Calculated properties

formula & system & theory & remark & min. In-O bond distance [angstrom] & d$_{max}$(In–O) [angstrom] & In–O bond length to the adsorbate [angstrom] \\
\hline
InGaZnO$_{4}$ (amorphous, bare surface) & surface In atom (bonded to 4 O, and to O of the adsorbate; 1.1 Å below the adsorbate-free surface's top heavy atom) beside reacted acetic acid (split into C2H3O2 (on In and Zn) and H (on O)), 0.86 nm⁻² coverage & r²SCAN+rVV10 & one small patch, and a learned potential made the glass; other products may be lower & 1.98 & 2.43 & 2.21 \\